First-principles data

yttrium magnesium antimonide Y2MgSb4 (space group #115) by r²SCAN+rVV10 -> imaginary part of the dielectric constant due to interband transitions at 0.5 eV 30, imaginary part of the dielectric constant due to interband transitions at 0.75 eV 13, imaginary part of the dielectric constant due to interband transitions at 1 eV 9.2, imaginary part of the dielectric constant due to interband transitions at 1.25 eV 7.9, imaginary part of the dielectric constant due to interband transitions at 1.5 eV 8.0, imaginary part of the dielectric constant due to interband transitions at 2 eV 12
PrHIBr (space group #164) by r²SCAN+rVV10 shifted to the HSE06 gap (remark: 4f levels left out) -> photon energy hν at the 1 per micron onset of direct absorption 4.19 eV, calculated offset of the absorption onset above the band gap 0.15 eV, photon energy hν at the 10 per micron onset of direct absorption 4.27 eV, direct-transition absorption coefficient α(589 nm) 0.00 per μm, limiting efficiency of a 0.5-micrometre-thick solar cell based on the direct absorption spectrum 0.0 %